Simulation summary

Formula & Symmetry & Case & Method & Remark & Result \\
\hline
Sr$_2$CuGa & R3m, #160 & $\mathrm{Na_{Sr}}$ (site 1 of 2), 1 out of 14 & r2SCAN & - & ΔE$_{sub}$ 0.75 eV \\
TiGeO$_4$ & P2$_1$/c, #14 & - & rigid-ion Morse (force field) & - & V/N 9.9 Å³ per atom \\
calcium metagermanate perovskite & Pnma, #62 & $\mathrm{K_{Ca}}$, x_K = 25% & MGGAC & doubtful: the moment doesn't fit the electron count, so bands are partly filled on this k-mesh & net spin magnetization integrated over the cell 0.736 μB; maximum local spin moment 0.105 μB \\
TaMo$_3$SeS$_5$Te$_2$ & Cm, #8 & - & rev-vdW-DF2 & - & electronic DOS in a window of about ±0.4 eV centered on the Fermi energy 0.321 states/eV per atom \\